DFT results

## dissociative attachment process e + LaCl2I → I + LaCl2⁻ in the gas phase
ωB97M-V//ωB97X-D3(BJ) results
remark: not checked against measurements; includes a large, rough spin-orbit shift
minimum energy thermochemically required for the reaction at 0 K: 2.58 eV

## reaction ReF2(g) + e⁻ → ReF(g) + F⁻(g)
B2GP-PLYP-D3(BJ)//ωB97X-D3(BJ) results
remark: not checked against measurements; a ground state's spin is unsure
minimum energy thermochemically required for the reaction at 0 K: 1.94 eV

## reaction RuO(dmbd)* → Ru(dmbd)* + O* on Ru(10-15), dmbd: 2,3-dimethylbutadiene
rev-vdW-DF2 results
remark: the barrier may be too low, as DFT didn't follow the whole path
Ru-O bond length in the transition state (breaking bond): 2.44 Å
absolute value of the transition-state imaginary frequency, frozen slab: 136 cm-1
q_ads(TS), net Bader charge: -0.89 e
zero-point energy correction to the forward activation energy: 0.01 eV

## isolated neutral Zn–Te atom pair, head-on impact, CM-frame energies, lowest electronic state obtained
scalar-relativistic PBE0 results
remark: not checked against measurements
r_min(E = 1 eV): 1.933 Å
r_min(E = 3 eV): 1.814 Å
r_min(E = 10 eV): 1.607 Å
r_min(E = 30 eV): 1.372 Å
r_min(E = 100 eV): 1.106 Å
r_min(E = 300 eV): 0.881 Å

## gaseous AlF3(CO), name: carbonyltrifluoroaluminium
ωB97M-V without VV10//ωB97X-D3(BJ) results
total dipole moment: 3.30 D

## decomposition step of surface-bound cyclic CH(SiCl2)CHCHCHCH to cyclic CH(SiCl)CHCHCHCH plus adsorbed Cl on Ni/Si-terminated NiSi(111)
harmonic transition-state theory on r2SCAN+rVV10//rev-vdW-DF2 results
remark: the same calculation in rev-vdW-DF2 missed its lab check on barriers
log10(k1/s⁻¹), forward step, T = 200 °C: 10.1
log10(k1/s⁻¹), forward step, T = 300 °C: 10.7
log10(k1/s⁻¹), forward step, T = 400 °C: 11.1
log10 of the reverse reaction rate per site in s⁻¹ at unit coverages and 300 °C: 8.0

## gaseous HfCl3(OSiH3), name: trichloro(siloxo)hafnium
B2GP-PLYP-D3(BJ)//ωB97X-D3(BJ) results
remark: not checked against measurements
ionisation energy (vertical): 11.69 eV
ionization energy (adiabatic): 10.86 eV
adiabatic EA: 0.77 eV
anion vertical detachment energy: 2.22 eV

## gaseous InCl(OH2), name: aquachloroindium
ωB97M-V//ωB97X-D3(BJ) results
energy of the optimised cation relative to the vertically ionised molecule: -0.58 eV
anion total energy change from the neutral's equilibrium geometry to its own (a weakly bound complex of fragments): -0.34 eV